Computed values

Q: What does r2SCAN give for Al1 As2 B1 (P-4m2) (+1.6% axial strain in the [001] direction)?
A: The unit-cell edge length a is 3.644 Å, the c-axis lattice parameter is 5.504 Å, the mass per unit volume is 4.264 g/cm3, the ⟨d<sub>NN</sub>⟩ is 2.227 Å, the minimum first-shell distance around B is 2.166 Å and the longest center-to-vertex distance in the B coordination polyhedron is 2.166 Å.

Q: What does PBEsol give for MgCd2Te3 (Cc)?
A: The unit-cell edge length a is 7.925 Å, the unit-cell edge length b is 13.72 Å, the c-axis lattice parameter is 7.934 Å, the mass per unit volume is 5.162 g/cm3, the ⟨d<sub>NN</sub>⟩ is 2.794 Å and the conventional unit-cell parameter β is 109.5 deg.

Q: What does r2SCAN give for macedonite (PbTiO<sub>3</sub>) (+2% equibiaxial strain in (110))?
A: The unit-cell edge length a is 3.864 Å, the mass per unit volume is 7.367 g/cm3, the ⟨d<sub>NN</sub>⟩ is 1.984 Å, the minimum first-shell distance around Pb is 2.474 Å, the longest center-to-vertex distance in the Pb coordination polyhedron is 2.889 Å and the out-of-plane strain normal to (110) is -0.854 %.
Experimentally, unstrained PbTiO3 (P4mm) has a density of 7.9 g/cm³ (single crystal). Experimentally, unstrained PbTiO3 (tetragonal perovskite, P4mm) has a = 3.9, c = 4.142 Å (298 K, X-ray powder diffraction).

Q: What does r2SCAN give for Pd1 Ru1 Zn2 (Cmmm)?
A: The unit-cell edge length a is 4.226 Å, the unit-cell edge length b is 4.224 Å, the c-axis lattice parameter is 6.098 Å, the mass per unit volume is 10.32 g/cm3, the ⟨d<sub>NN</sub>⟩ is 2.597 Å and the average nearest-neighbor distance around Ru (CN = 8) is 2.589 Å.

Task: estimate the r2SCAN result for As2 B1 Ga2 Sb1 (Imm2).
Answer: unit-cell edge length a 3.898 Å, unit-cell edge length b 11.63 Å, c-axis lattice parameter 5.588 Å, mass per unit volume 5.532 g/cm3 and ⟨d<sub>NN</sub>⟩ 2.248 Å

Task: estimate the r2SCAN result for SnGe4C (I-4m2).
Answer: unit-cell edge length a 3.845 Å, c-axis lattice parameter 16.73 Å, mass per unit volume 5.657 g/cm3, ⟨d<sub>NN</sub>⟩ 2.323 Å, minimum first-shell distance around Sn 2.558 Å and longest center-to-vertex distance in the Sn coordination polyhedron 2.558 Å

Q: What does r2SCAN give for Ir1 Mn1 Ta1 Tl1 (F-43m)?
A: The unit-cell edge length a is 6.330 Å, the mass per unit volume is 16.56 g/cm3, the ⟨d<sub>NN</sub>⟩ is 2.741 Å and the average nearest-neighbor distance around Tl (CN = 8) is 2.741 Å.

Task: estimate the r2SCAN result for La1 Lu1 Mg1 O6 Si1 (R3).
Answer: unit-cell edge length a 5.359 Å, c-axis lattice parameter 12.89 Å, mass per unit volume 7.184 g/cm3 and ⟨d<sub>NN</sub>⟩ 1.924 Å